CaF2 surface with (111) orientation, ligand transfer F* + Hhfac → hfac* + HF, which hands hfac to a top Ca atom (originally bonded to 7 F), 1.52 nm² cell / r2SCAN+rVV10 / O-Ca distance in the product between the atoms that were meant to bond: 3.48 Å